First-principles data

When an adatom of Sn on free-standing monolayer 2H-MoS2 is calculated with hybrid DFT (HSE06) (remark: such sites, shapes and spins missed their lab check), the perpendicular height of the Sn atom above the sheet's outermost atomic plane for q = +1 is 2.18 Å, the Bader (QTAIM) charge of the Sn atom, q = +1 is 0.81 e, the total spin moment, charge state 0 is 2 Bohr magnetons, the nearest-neighbor Sn–S distance in charge state 0 is 2.54 Å, the perpendicular height of the Sn atom above the sheet's outermost atomic plane for q = 0 is 2.54 Å and the Bader (QTAIM) charge of the Sn atom, q = 0 is 0.35 e.